Within r²SCAN+rVV10, F2 on an a-Al2O3 slab with a surface density of 7.2 F per nm² (adsorbed without dissociation, 0.90/nm²) (remark: one small patch, and a learned potential made the glass; the surface is metastable, as it has a lower form; at best metastable, as a reacted form is lower in r2SCAN+rVV10) is found to have a shortest adsorbate–surface F–Al distance of 2.07 Å and a largest-magnitude change in F-F bond length on adsorption (signed) of 0.054 Å.